{"formula": "hexagonal La2O3", "sg": "P-3m1", "case": "vacancy of La next to interstitial H, charge -2, C1 but nearly Cs symmetry, local vibrational mode: the 3rd highest of 3, a bend or wag of H across its bond to O", "xc": "DFT (r2SCAN)", "remark": "may lie within the host's longitudinal optical band", "share of the mode's kinetic energy (on the defect's H)": 0.48, "share of the mode's kinetic energy (on a nearby O, the higher in share of 2 such)": 0.07, "share of the mode's kinetic energy (on a nearby O, the lower in share of 2 such)": 0.06, "share of the mode's kinetic energy (on an O 0.97 Å from the defect's H)": 0.04, "angle of the motion from the c axis (for the defect's H) [degrees]": 86}
{"formula": "a-InGaZnO₄ (cooling rate 270 K/ps)", "case": "O atom (bonded to 2 In and 2 Zn; 3.51 Å from the defect) at an O vacancy with one H 3.0 Å away (charge -1; as H on metal; the missing O was bonded to 1 In, 1 Ga and 1 Zn; the metals nearest to the vacant site are Zn at 1.6 Å, In at 2.0 Å, Ga at 2.5 Å, Zn at 3.1 Å and Zn at 3.5 Å)", "xc": "HSE06 on r2SCAN geometries", "remark": "such values missed their lab check; a learned potential made the glass; it may ionize in a larger cell; metals trap two of the electrons, and in HSE06 such forms are almost never as stable as charge +1; includes a lasting rearrangement of the glass", "quadrupole coupling C_Q of ¹⁷O [MHz]": 3.14}